Calculated properties

Calculations on the (001) surface of TiAuGa2 (P4/mmm) (ending in half a plane of Ga over TiAu) with r2SCAN yield a change in distance of the outermost Ga atoms from the slab midplane on relaxation of -0.24 angstrom.

Calculations on a (11-21)-oriented Mo2C surface (P-31m) (outermost layer half a layer of C, subsurface 3 Mo) with r2SCAN yield a change in distance of the outermost C atoms from the slab midplane on relaxation of -0.26 angstrom.

With r2SCAN, we obtain for a (110)-oriented TiCu2 surface (Cmcm) (outermost layer Cu, subsurface Ti) a change in distance of the outermost Cu atoms from the slab midplane on relaxation of -0.11 angstrom.

With r2SCAN+rVV10, we obtain for a (10-11)-oriented Ba2Zn2Bi2O surface (P63/mmc) (outermost layer half a layer of Ba, subsurface Bi) a change in distance of the outermost Ba atoms from the slab midplane on relaxation of 0.12 angstrom.

Calculations on a (10-10)-oriented hP16-WB3 surface (outermost layer WB4, subsurface W2B4) with r2SCAN yield a change in distance of the outermost W atoms from the slab midplane on relaxation of -0.09 angstrom and a change in distance of the outermost B atoms from the slab midplane on relaxation of 0.01 angstrom.

With r2SCAN, we obtain for a (001)-oriented beta-Cu2P2O7 surface (outermost layer half a layer of Cu, subsurface 2 O) a change in distance of the outermost Cu atoms from the slab midplane on relaxation of -0.84 angstrom.

Calculations on the (010) surface of Ga8Ge (Fmmm) (ending in 3 Ga over Ga2Ge) with r2SCAN yield a change in distance of the outermost Ga atoms from the slab midplane on relaxation of -0.02 angstrom.

With r2SCAN, we obtain for a (101)-oriented Ca2Pt2Ag surface (Immm) (outermost layer half a layer of Ag, subsurface Ca) a change in distance of the outermost Ag atoms from the slab midplane on relaxation of -0.18 angstrom.

Calculations on a (10-10)-oriented Sc6O surface (P-31m) (outermost layer 2 Sc, subsurface Sc2O) with r2SCAN yield a change in distance of the outermost Sc atoms from the slab midplane on relaxation of -0.04 angstrom.

Calculations on a (110)-oriented AgPdF5 surface (Immm) (outermost layer half a layer of F, subsurface F and AgPdF2) with r2SCAN yield a change in distance of the outermost F atoms from the slab midplane on relaxation of -0.07 angstrom.

Calculations on the (101) surface of Ti2Cu3 (P4/nmm) (ending in TiCu over TiCu and 2 Cu) with r2SCAN yield a change in distance of the outermost Ti atoms from the slab midplane on relaxation of -0.14 angstrom and a change in distance of the outermost Cu atoms from the slab midplane on relaxation of -0.16 angstrom.

Calculations on a (010)-oriented triclinic RbNbO3 surface (outermost layer half a layer of Rb, subsurface O) with r2SCAN yield a change in distance of the outermost Rb atoms from the slab midplane on relaxation of 0.12 angstrom.